## Eu(NO₃)(OH)₂ in P2₁, No. 4
r2SCAN+rVV10 results
H 1s orbital occupancy per atom: 0.3
occupied H 1s band center relative to the valence band maximum: -5.21 eV
O 2p orbital occupancy per atom: 4.6
occupied O 2p band center relative to the valence band maximum: -2.82 eV

## Ni₂CrV₃(PO₄)₆ in P1, No. 1
r2SCAN+U results
Ni 3d orbital occupancy per atom: 8.2
occupied Ni 3d band center relative to the valence band maximum: -4.59 eV
Cr 3d orbital occupancy per atom: 4.0
occupied Cr 3d band center relative to the valence band maximum: -3.29 eV
V 3d orbital occupancy per atom: 3.0
occupied V 3d band center relative to the valence band maximum: -3.89 eV

## AgZn₅Al₄ in C2/m, No. 12
r2SCAN results
Ag 4d orbital occupancy per atom: 9.8
occupied Ag 4d band center relative to the Fermi level: -5.90 eV
Zn 3d orbital occupancy per atom: 10
occupied Zn 3d band center relative to the Fermi level: -7.93 eV
Al 3p orbital occupancy per atom: 2.7
occupied Al 3p band center relative to the Fermi level: -4.38 eV

## Sr₃Cu in P6₃/mcm, No. 193
r2SCAN+rVV10 results
Cu 3d orbital occupancy per atom: 9.9
occupied Cu 3d band center relative to the Fermi level: -3.10 eV

## MgV₂Pd₉ in P4/mmm, No. 123
r2SCAN results
V 3d orbital occupancy per atom: 3.7
occupied V 3d band center relative to the Fermi level: -2.04 eV
Pd 4d orbital occupancy per atom: 9.3
occupied Pd 4d band center relative to the Fermi level: -2.94 eV

## Ca₂LaAg₆ in P6/mmm, No. 191
r2SCAN results
La 5d orbital occupancy per atom: 2.3
occupied La 5d band center relative to the Fermi level: -2.17 eV
La 4f orbital occupancy per atom: 0.2
occupied La 4f band center relative to the Fermi level: -2.00 eV
Ag 4d orbital occupancy per atom: 9.9
occupied Ag 4d band center relative to the Fermi level: -5.02 eV

## Zr₄FeAl in P4/mcc, No. 124
r2SCAN results
Zr 4d orbital occupancy per atom: 3.1
occupied Zr 4d band center relative to the Fermi level: -1.34 eV
Fe 3d orbital occupancy per atom: 6.8
occupied Fe 3d band center relative to the Fermi level: -2.43 eV
Al 3p orbital occupancy per atom: 2.4
occupied Al 3p band center relative to the Fermi level: -2.09 eV

## Au₈ZnGa₂ in P1̄, No. 2
r2SCAN results
Ga 4p orbital occupancy per atom: 2.6
occupied Ga 4p band center relative to the Fermi level: -4.21 eV

## La₅Ge₂Se₂ in Cmce, No. 64
r2SCAN+rVV10 results
La 5d orbital occupancy per atom: 2.2
occupied La 5d band center relative to the Fermi level: -2.12 eV
La 4f orbital occupancy per atom: 0.1
occupied La 4f band center relative to the Fermi level: -1.84 eV
Ge 4s orbital occupancy per atom: 1.3
occupied Ge 4s band center relative to the Fermi level: -8.04 eV

## C₁₀H₁₁F₃O₂S in P2₁, No. 4
r2SCAN+rVV10 results
S 3p orbital occupancy per atom: 2.7
occupied S 3p band center relative to the valence band maximum: -4.83 eV
F 2p orbital occupancy per atom: 5.2
occupied F 2p band center relative to the valence band maximum: -6.23 eV

## Ba₂PdPt₄Ga₃ in P4̄m2, No. 115
r2SCAN results
Ga 4s orbital occupancy per atom: 1.4
occupied Ga 4s band center relative to the Fermi level: -6.58 eV
Ga 4p orbital occupancy per atom: 2.2
occupied Ga 4p band center relative to the Fermi level: -3.36 eV

## HfNiIr in Cmcm, No. 63
r2SCAN results
Hf 5d orbital occupancy per atom: 3.1
occupied Hf 5d band center relative to the Fermi level: -3.30 eV
Ni 3d orbital occupancy per atom: 8.8
occupied Ni 3d band center relative to the Fermi level: -1.93 eV
Ir 5d orbital occupancy per atom: 8.0
occupied Ir 5d band center relative to the Fermi level: -3.20 eV